| Formula | Space group | System | Functional | Remark | Result |
|---|---|---|---|---|---|
| Ag3Si | Pmm2 | - | PET-MAD-S 1.6 (machine-learned potential) | - | lowest optical phonon at the zone centre (negative if imaginary) 45.24 cm⁻¹ |
| BiRhBr6 | C2 | - | DFT-LDA | doubtful | hole mass (harmonic mean over directions) 1.685 m_e |
| Pt5Ag2 | I4/mmm | - | vdW-DF2 | doubtful: it includes the strain energy of another functional's geometry | formation energy 0.16 eV/atom |
| SnRaF6 | R-3 | at 6 GPa | r²SCAN+D3(BJ) | without LO-TO splitting | highest zone-center phonon frequency 593 cm-1 |
| AgKTe | P-6m2 | - | HSE | - | formation energy -0.76 eV/atom |
| MoWSi2C4 | P3m1 | +2% uniaxial strain along [0001] | GGA-PBEsol | - | volume 11.5 Å³/atom |
| InLiSe2 | P-4m2 | - | PET-MAD-S 1.6 (machine-learned potential) | - | formation energy -1.05 eV/atom |
| Rb3TaS2Se2 | Fmm2 | - | PET-OMAD-S (machine-learned potential) | - | lowest optical phonon at the zone centre (negative if imaginary) 37.34 cm⁻¹ |